DFT results

O vacancy in the vicinity of the a-InGa3Zn2O8/a-Al2O3 interface, 0.4 angstroms inside the Al2O3 (amorphous) from interface 2 by r2SCAN (remark: one site in one model; one charge is only metastable; a nearby site is lower; a lower state of another sort isn't counted; includes a wider rearrangement of the stack; a lower structure may be missing; the same calculation in HSE06 missed its lab check) -> transition level above valence band of amorphous InGa3Zn2O8 (+2/0) 2.60 eV